Simulation summary

Calculations on ZnB4Ge [Pmmm, no. 47] (on the lattice of ZnB4Pb) with GGA-PBE yield an electronic density of states near the Fermi level (within about 0.2 eV) of 0.277 states/eV per atom.